Computed values

Formula	Symmetry	Functional	Magnetization M [μ_B/atom]
Rb2U3NpO12	C2/m	r2SCAN+U	0.1
Ba2Eu(AsO4)2	R-3m, #166	r2SCAN	0.5
V4CrFe	P4/mmm, #123	r2SCAN	0.0
Cs2LiMnBr5	Cmc2_1, #36	r2SCAN+U+rVV10	0.0
MnAl2TeO8	Cmmm, #65	r2SCAN+U	0.0
CeB12H12	P31c, #159	r2SCAN	0.1
FePd8	I4/mmm, #139	r2SCAN	0.7
CeScI6	P-31m, #162	r2SCAN+rVV10	0.1
Ti6InC	R-3, #148	r2SCAN	0.1
MgNi2O4	I4_1/a, #88	r2SCAN+U	0.3
V5MoMn4	P4/mmm, #123	r2SCAN	0.0
RuBr3Cl	Cmcm, #63	r2SCAN+rVV10	0.0